DFT results

We ran DD-PBE0 on HSE06 geometries on the In_Ga-Fe_Ga complex in alpha-gallium(III) nitride (charge 0, spin 5/2, about Cs symmetry, nucleus: Ga with 4 N at 1.94 to 1.95 Å, 3.24 Å from the atom with the most spin, mean of 2 alike) and found that its ⁶⁹Ga quadrupolar coupling constant CQ is -3.86 MHz and its net spin within the atom's Voronoi cell is 0.010 electrons.